[DFT (r2SCAN)] A15 Cr3Si, Sb at the Cr position (SbCr), 1/24 substitution: DOS within ~0.4 eV of EF = 0.702 states/eV per atom